| crystal | method | remark | result |
|---|---|---|---|
| Al0.7Ta0.24Ti0.06O1.77 glass | r2SCAN+rVV10 | a learned potential made the glass | ρ 4.888 g/cm³; E 135.350 GPa; avg. CN of cations 4.995; average nearest-neighbor bond length 1.870 Å; formation energy -3.160 eV atom⁻¹ |
| Sn0.63Zn0.19Si0.1Ga0.08O1.77 glass | r2SCAN+rVV10 | a learned potential made the glass | ρ 5.968 g/cm³; E 114.543 GPa; avg. CN of cations 5.317; average nearest-neighbor bond length 2.010 Å; formation energy -1.857 eV atom⁻¹ |
| Se0.78Ag0.22 glass | r2SCAN+rVV10 | a learned potential made the glass | ρ 5.517 g/cm³; E 22.685 GPa; mean coordination 3.240; average nearest-neighbor bond length 2.578 Å; formation energy 0.058 eV atom⁻¹ |
| As0.5Te0.3Sb0.12Sn0.08 glass | r2SCAN+rVV10 | a learned potential made the glass | ρ 5.55 g/cm³ |
| amorphous Si84Ta16 oxide | a learned potential | - | ρ 2.954 g/cm³; number density of atoms 63.848 atoms/nm³; cation coordination number (average) 4.178 |
| zirconium hafnium oxide glass (Zr0.64Hf0.36O2) | r2SCAN+rVV10 | a learned potential made the glass | ρ 6.924 g/cm³; E 141.322 GPa; avg. CN of cations 6.525; average nearest-neighbor bond length 2.123 Å; formation energy -3.679 eV atom⁻¹ |
| amorphous La60Ti35Si5 oxide | r2SCAN+rVV10 | a learned potential made the glass | ρ 5.48 g/cm³ |
| ZnGaInOx glass (Zn:Ga:In = 58:33:9) | r2SCAN+rVV10 | a learned potential made the glass | ρ 5.547 g/cm³; E 91.846 GPa; avg. CN of cations 4.376; average nearest-neighbor bond length 1.969 Å; formation energy -1.735 eV atom⁻¹ |
| Fe0.83B0.17 glass | DFT (r2SCAN) | a learned potential made the glass | ρ 7.42 g/cm³ |
| amorphous Si77B12Zr11 oxide | r2SCAN+rVV10 | a learned potential made the glass | ρ 2.525 g/cm³; E 62.246 GPa; avg. CN of cations 3.990; average nearest-neighbor bond length 1.651 Å; formation energy -2.984 eV atom⁻¹ |
| Si0.5Y0.32Al0.18O1.75 glass | r2SCAN+rVV10 | a learned potential made the glass | ρ 3.47 g/cm³ |
| Co0.52Fe0.33B0.15 glass | DFT (r2SCAN) | a learned potential made the glass | ρ 8.07 g/cm³ |